PBEsol on r2SCAN+rVV10 geometries predicts that an isolated slab with 6 metal-atom layers built from bulk ferroelectric Pca21 HfO2 in the (101) orientation (polarization along c, 1 OH⁻ adsorbed on the positive surface and 1 H⁺ on the negative surface per 36 Å² cell) (remark: not checked against measurements; the bare film is only metastable) has a reaction energy relative to the bare film per pair of charges added to the surfaces, with uptake of H2O (negative if favorable) of -3.175 eV.
rev-vdW-DF2 gives an ordered monolayer of the amine C18H39N (R-NH2 → RNH2*, R = octadecyl) on clean silver (111) surface (3.97 × 10¹⁴ molecules/cm², 2 per cell) (remark: not checked against measurements) a surface work function prior to functionalisation of 4.80 eV.